bixbyite indium sesquioxide, defect pair of a substitutional C impurity at the O site and a substitutional Sn impurity at the In site, 0 charge state, spin-1/2, at the In site with 6 O neighbors at an average distance of 2.18 Å, near-C1 symmetry by r²SCAN on HSE06 geometries => net spin on all the C atoms 0.70 electrons, net spin on all the In atoms 0.06 electrons, net spin on all the O atoms 0.24 electrons, net spin on all the Sn atoms 0.00 electrons
C (space group Fd-3m), Zn on C's site, charge 0, spin 1, about C2v symmetry by HSE06 hybrid DFT => net spin on all the C atoms 1.75 electrons, net spin on all the Zn atoms 0.25 electrons
4H-carborundum, defect pair of a substitutional F impurity at the C site and a substitutional vanadium impurity at the Si site, 4H, +2 charge state, spin-1, hk configuration (C on h, Si on k), approximate C1 symmetry by DD-PBE0 on HSE06 geometries => net spin on all the C atoms -0.01 electrons, net spin on all the F atoms 0.05 electrons, net spin on all the Si atoms 0.10 electrons, net spin on all the V atoms 1.87 electrons
monoclinic gallia, defect pair of a substitutional C impurity at the O site and a substitutional Mg impurity at the Ga site, charge state 0, S = 1/2, at the O site coordinated by 3 Ga (mean bond length 1.91 Å) and the Ga site coordinated by 6 O (mean bond length 2.00 Å), approximately C1 symmetry by r²SCAN on HSE06 geometries => net spin on all the C atoms 0.71 electrons, net spin on all the Ga atoms 0.03 electrons, net spin on all the Mg atoms 0.03 electrons, net spin on all the O atoms 0.23 electrons
ordered Hf0.5Zr0.5O2 (space group No. 7), defect pair of a substitutional C impurity at the O site and a substitutional F impurity at the O site, polar o-phase, (001)-layered Hf/Zr superlattice, q = 0, spin-1/2, sites: O with 1 Hf + 2 Zr at 2.11 Å on average, and O with 2 Hf + 2 Zr at 2.19 Å on average, ~C1 local symmetry by DD-PBE0 on HSE06 geometries (remark: this charge is never the stable one) => net spin on all the C atoms 0.67 electrons, net spin on all the F atoms 0.00 electrons, net spin on all the Hf atoms 0.05 electrons, net spin on all the O atoms 0.20 electrons, net spin on all the Zr atoms 0.08 electrons
alpha-quartz silicon dioxide (space group No. 154), defect pair of a substitutional C impurity at the Si site and a substitutional Zr impurity at the Si site, q = +1, S = 1/2, approximately C1 symmetry by DD-PBE0 on HSE06 geometries => net spin on all the C atoms 0.00 electrons, net spin on all the O atoms 1.01 electrons, net spin on all the Si atoms -0.01 electrons, net spin on all the Zr atoms 0.00 electrons
diamond-cubic Ge (space group Fd-3m), C on Ge's site next to S on Ge's site, at the measured lattice, charge +1, spin 1/2, about C3v symmetry by HSE06 hybrid DFT => net spin on all the C atoms 0.68 electrons, net spin on all the Ge atoms 0.30 electrons, net spin on all the S atoms 0.02 electrons